Simulation summary

At the PBEsol level, P substituting for Ge (site 3 of 3) in Ge3Si5 in P3m1 (1 in 12) shows a substitutional energy of 0.27 eV.
At the PBE level, the point defect N_O (site 1 of 2) in ordered Ge₀.₅Si₀.₅O₂ in No. 20 (on 1 of 16 sublattice sites) shows a substitutional energy of 4.91 eV.
According to PBE+D3(BJ), the point defect Cl_Te (site 4 of 6) in BiSb₃Te₆ in No. 8 (on 1 of 18 sublattice sites) has a substitutional energy of -0.40 eV.
At the PBE+D3(BJ) level, the point defect Te_Se (site 1 of 3) in ordered PtS₀.₅Se₁.₅ in No. 156 (on 1 of 12 sublattice sites) shows a substitutional energy of 0.21 eV.
At the PBE level, the point defect Sn_As (site 1 of 2) in Na₂LiGaAs₂ in No. 64 (on 1 of 8 sublattice sites) shows a substitutional energy of 1.65 eV.
According to LDA, the point defect P_C in ScAlCO in No. 166 (on 1 of 8 sublattice sites) (remark: doubtful: it includes the strain energy of another functional's geometry) has a substitutional energy of -0.04 eV.
At the PET-OMAD-S (machine-learned potential) level, the point defect Sb_Ge (next to 4 Ge) in ordered Si₀.₅Ge₀.₄Sn₀.₁ in No. 44 (on 1 of 20 sublattice sites) shows a substitutional energy of 0.68 eV.
According to PET-OMat-S+D3(BJ) (machine-learned potential), Ga substituting for Si in B20 CoSi in P213 (1 in 16) has a substitutional energy of 0.81 eV.
According to MACE-MPA-0 (machine-learned potential), the point defect Fe_Al in L12 TaAl₃ (on 1 of 24 sublattice sites) has a substitutional energy of -1.01 eV.
According to SevenNet-0+D3(BJ) (machine-learned potential), the point defect Zn_Cd in CdCl₂ in No. 12 (on 1 of 12 sublattice sites) has a substitutional energy of 0.11 eV.
At the PBEsol level, the point defect Bi_Se in CdHgSeTe in No. 160 (on 1 of 7 sublattice sites) (remark: doubtful: it includes the strain energy of another functional's geometry) shows a substitutional energy of 1.87 eV.
According to PBE, the point defect Sb_Hg in HgAlInS₂Se₂ in No. 5 (on 1 of 5 sublattice sites) has a substitutional energy of 1.48 eV.
At the MACE-MPA-0 (machine-learned potential) level, Ga substituting for Si in ThTc2Si2 in I4/mmm (under +1.6% of biaxial strain in the (001) plane (on the ordered crystal's own axes), 1 in 10) shows a substitutional energy of 1.13 eV.
At the PBE+D3(BJ) level, the point defect Br_S (next to 1 Cd and 3 Mg) in ordered Mg₀.₅Cd₀.₅S in No. 160 (on 1 of 14 sublattice sites) (remark: doubtful: it includes the strain energy of another functional's geometry) shows a substitutional energy of 1.50 eV.
According to r2SCAN, the point defect C_Ge in ordered Si₀.₅Ge₀.₅ in No. 166 (on 1 of 14 sublattice sites) has a substitutional energy of 1.52 eV.
According to WC, the point defect Ga_Ge (site 2 of 2) in Pt₂Ge in No. 157 (on 1 of 9 sublattice sites) (remark: doubtful: it includes the strain energy of another functional's geometry) has a substitutional energy of -0.30 eV.
At the r2SCAN level, the point defect Te_S in ordered NiSe₀.₅S₀.₅ in No. 156 (on 1 of 9 sublattice sites) (remark: doubtful: it includes the strain energy of another functional's geometry) shows a substitutional energy of 0.78 eV.
At the PW91 level, the point defect Sb_S in ordered SnS₀.₄Se₀.₆ in No. 12 (on 1 of 6 sublattice sites) shows a substitutional energy of 1.32 eV.
At the optB86b-vdW level, the point defect Ir_Nb (site 1 of 2) in MgNb₂O₆ in No. 113 (on 1 of 8 sublattice sites) (remark: doubtful: it includes the strain energy of another functional's geometry) shows a substitutional energy of 7.97 eV.
At the revPBE+D3(BJ) level, the point defect Sn_In (site 3 of 3) in ordered In₀.₇₅Ga₀.₂₅S in No. 156 (on 1 of 12 sublattice sites) (remark: doubtful: it includes the strain energy of another functional's geometry) shows a substitutional energy of 1.25 eV.
According to PET-OMat-S+D3(BJ) (machine-learned potential), the point defect Se_Sb in In₃P₂Sb in No. 156 (on 1 of 4 sublattice sites) has a substitutional energy of -1.02 eV.
According to PBEsol, the point defect P_S (next to 1 Mg and 3 Zn) in Mg₂CdZnS₄ in No. 160 (on 1 of 16 sublattice sites) has a substitutional energy of 2.65 eV.
According to PET-OMAD-S (machine-learned potential), the point defect Ta_Hf in HfPtS₂Se₂ in No. 44 (on 1 of 4 sublattice sites) has a substitutional energy of 1.22 eV.
At the LDA level, Se substituting for O in HfO2 in P-3m1 (1 in 18) (remark: doubtful: it includes the strain energy of another functional's geometry) shows a substitutional energy of 3.74 eV.
According to SevenNet-0 (machine-learned potential), Sb substituting for Si in Y3Si2I in P-3m1 (1 in 8) (remark: doubtful: it relaxed to a cell whose proportions differ from the given one's by over 8%) has a substitutional energy of -1.06 eV.
According to MACE-MPA-0+D3(BJ) (machine-learned potential), the point defect In_Cd in Be₃CdO₄ in No. 6 (on 1 of 4 sublattice sites) has a substitutional energy of -0.38 eV.
At the r2SCAN level, the point defect N_O (site 8 of 8) in ordered Hf₀.₇₅Zr₀.₂₅O₂ in No. 1 (on 1 of 16 sublattice sites) (remark: doubtful: it includes the strain energy of another functional's geometry) shows a substitutional energy of 5.26 eV.
According to PBE+D3(BJ), the point defect Cl_S (site 4 of 5) in ordered BaSe₀.₇₅S₁.₂₅ in No. 1 (on 1 of 15 sublattice sites) (remark: doubtful: it includes the strain energy of another functional's geometry) has a substitutional energy of -1.10 eV.
At the PBEsol level, the point defect Si_Sb in ordered AlP₀.₅Sb₀.₅ in No. 115 (on 1 of 8 sublattice sites) shows a substitutional energy of 0.96 eV.
At the AM05 level, the point defect Sr_La in LaZnSbS in No. 129 (on 1 of 8 sublattice sites) (remark: doubtful: it includes the strain energy of another functional's geometry) shows a substitutional energy of 1.21 eV.
At the MACE-MPA-0 (machine-learned potential) level, Co substituting for Fe in FePd in R-3m (1 in 16) shows a substitutional energy of 0.02 eV.
At the r²SCAN+D3(BJ)-ATM level, the point defect Cu_Be in anti-bixbyite Be₃P₂ (on 1 of 24 sublattice sites) (remark: doubtful) shows a substitutional energy of 0.62 eV.